First-principles data

formula & method & remark & result \\
\hline
CH$_3$Br adsorbate on (021)-oriented C49 TiSi$_2$ terminated by its Si plane (lattice constants a < c < b) & rev-vdW-DF2 & this method missed its lab check & adsorption energy (negative values indicate binding) -0.39 eV; formation energy relative to CH$_4$(g), HBr(g) and H$_2$(g) 0.37 eV \\
gas-phase dissociative electron attachment e⁻ + BH2(tBu) → BH(tBu) + H⁻ & ωB97M-V//ωB97X-D3(BJ) & not checked against measurements & thermodynamic energy threshold E$_{thr}$ at 0 K 3.74 eV \\